We ran GGA-PBEsol on CuAu-ordered GaInP₂ and found that its mass density is 4.522 g/cm3, its avg. NN distance rNN is 2.417 Å, its average distance from In to its 4 nearest neighbors is 2.521 Å and its average distance from Ga to its 4 nearest neighbors is 2.381 Å.

We ran PBEsol+D3(BJ) on the (11-20) face of trigonal Al₂InNP₂ (P3m1, No. 156) (5.6 Å thick layer) and found that its computed Eg (direct) is 0.682 eV.

When a neutral Co-on-Al antisite in CoCuAl4 (P4/mmm) (24-atom cell, from the pure elements) is calculated with GGA-PBEsol, the E_f is 0.22 eV.

When the (010) surface of Ni2InSb (Pmn21) (18.3 Å film) is calculated with GGA-PBEsol, the work function φ is 4.15 eV.

When the (100) surface of AgAl3 (C2/m) (14.3 Å film) is calculated with PBE+D3(BJ), the work function φ is 4.06 eV.

We ran GGA-PBEsol on the (010) face of monoclinic chromium fluoride CrF₂ (P2₁/c, No. 14) (9.3 Å thick layer) and found that its work function φ is 4.29 eV.

When a two-dimensional (2D) nanosheet of alpha-TiCl₃ (N = 2 layers) is calculated with r2SCAN+D3(BJ), the max. atomic spin moment ms is 0.880 Bohr magnetons.

We ran r2SCAN+SOC on indium incorporated on the tin sublattice (In_{Sn}) in rhombohedral tin silicide SnSi₃ (R-3m, No. 166) (1 of 8 replaced) and found that its electronic DOS in a window of about ±0.4 eV centered on the Fermi energy is 0.079 states/eV per atom.

We ran GGA-PBEsol on the (001) surface of NaMgAs (P4/nmm) (21.6 Å film) and found that its electron affinity χ is 2.08 eV.

When the (100) surface of Pb2Si3C5 (C2) (3.7 Å film) is calculated with HSE06@PBE, the computed Eg (direct) is 1.067 eV.

When cadmium incorporated on the indium sublattice (Cd_{In}) (site 2 of 2) in trigonal In₅BN₆ (P31m, No. 157) (1 of 15 replaced) is calculated with GGA-PBEsol (remark: doubtful: it includes the strain energy of another functional's geometry), the ΔE_sub is 1.78 eV.

When the (11-20) face of hexagonal Mg₂PCl (P-6m2, No. 187) (11.2 Å thick layer) is calculated with r2SCAN meta-GGA, the avg. NN distance rNN is 2.535 Å, the distance between the top and bottom atomic planes of the slab is 9.348 Å and the minimum atomic pair distance r_min is 2.440 Å.